{"formula": "zinc-blende gallium monophosphide", "case": "titanium dopant on a gallium site (Ti_Ga), charge 0, spin 1/2, about D2 symmetry, nucleus: Ti with 4 P at 2.42 to 2.43 Å, part of the defect and with the most spin", "xc": "r²SCAN on HSE06 geometries", "atomic spin population (Voronoi partitioning) [electrons]": 0.889}